{"formula": "Y12Co6Cu", "sg": "Im-3, #204", "xc": "r2SCAN", "median-to-maximum ratio of the plasma frequencies along the three principal axes": 1, "total solar absorptance of a smooth, flat surface [%]": 44, "visible light transmittance of a film 10 nm thick [%]": 23, "localized surface plasmon resonance quality factor −ε_1/ε_2 at 633 nm": 0.00, "R at 633 nm [%]": 51, "difference in reflectivity between polarization directions at a wavelength of 633 nm [points]": 0}
{"formula": "Sc2CrC3", "sg": "Pbam, #55", "xc": "r2SCAN", "median-to-maximum ratio of the plasma frequencies along the three principal axes": 0.51, "total solar absorptance of a smooth, flat surface [%]": 52, "visible light transmittance of a film 200 nm thick [%]": 0.00, "localized surface plasmon resonance quality factor −ε_1/ε_2 at 555 nm": 0.00, "R at 555 nm [%]": 40, "difference in reflectivity between polarization directions at a wavelength of 555 nm [points]": 9}
{"formula": "Zr3AlN", "sg": "Cmcm, #63", "xc": "r2SCAN", "median-to-maximum ratio of the plasma frequencies along the three principal axes": 0.58, "total solar absorptance of a smooth, flat surface [%]": 48, "visible light transmittance of a film 10 nm thick [%]": 26, "localized surface plasmon resonance quality factor −ε_1/ε_2 at 633 nm": 0.00, "R at 633 nm [%]": 50, "difference in reflectivity between polarization directions at a wavelength of 633 nm [points]": 5}
{"formula": "Ti2Cu3", "sg": "P4/nmm, #129", "xc": "r2SCAN+rVV10", "median-to-maximum ratio of the plasma frequencies along the three principal axes": 1, "total solar absorptance of a smooth, flat surface [%]": 46, "visible light transmittance of a film 10 nm thick [%]": 21, "localized surface plasmon resonance quality factor −ε_1/ε_2 at 1550 nm": 0.00, "R at 1550 nm [%]": 55, "difference in reflectivity between polarization directions at a wavelength of 1550 nm [points]": 4}
{"formula": "Sc5Rh4Si6", "sg": "Immm, #71", "xc": "r2SCAN+rVV10", "median-to-maximum ratio of the plasma frequencies along the three principal axes": 0.61, "total solar absorptance of a smooth, flat surface [%]": 50, "visible light transmittance of a film 10 nm thick [%]": 27, "localized surface plasmon resonance quality factor −ε_1/ε_2 at 633 nm": 0.00, "R at 633 nm [%]": 42, "difference in reflectivity between polarization directions at a wavelength of 633 nm [points]": 4}
{"formula": "Sc3Rh7P4", "sg": "C2/m, #12", "xc": "r2SCAN+rVV10", "median-to-maximum ratio of the plasma frequencies along the three principal axes": 0.82, "total solar absorptance of a smooth, flat surface [%]": 46, "visible light transmittance of a film 10 nm thick [%]": 21, "localized surface plasmon resonance quality factor −ε_1/ε_2 at 633 nm": 0.00, "R at 633 nm [%]": 52, "difference in reflectivity between polarization directions at a wavelength of 633 nm [points]": 1}
{"formula": "Ti2Te", "sg": "C2/m, #12", "xc": "r2SCAN", "median-to-maximum ratio of the plasma frequencies along the three principal axes": 0.59, "total solar absorptance of a smooth, flat surface [%]": 50, "visible light transmittance of a film 10 nm thick [%]": 31, "localized surface plasmon resonance quality factor −ε_1/ε_2 at 250 nm": 0.05, "R at 250 nm [%]": 39, "difference in reflectivity between polarization directions at a wavelength of 250 nm [points]": 6}
{"formula": "FeSi-type manganese monosilicide", "xc": "r2SCAN", "median-to-maximum ratio of the plasma frequencies along the three principal axes": 1, "total solar absorptance of a smooth, flat surface [%]": 50, "visible light transmittance of a film 10 nm thick [%]": 23, "localized surface plasmon resonance quality factor −ε_1/ε_2 at 633 nm": 0.00, "R at 633 nm [%]": 46, "difference in reflectivity between polarization directions at a wavelength of 633 nm [points]": 0}